First-principles data

When LaLuTaAsO₈ [Cm] is calculated with revPBE (remark: doubtful: the cell and its end members may not have kept one structure), the formation energy referenced to the Cm phases of La₂TaAsO₈ and Lu₂TaAsO₈ is 8.067 meV atom⁻¹.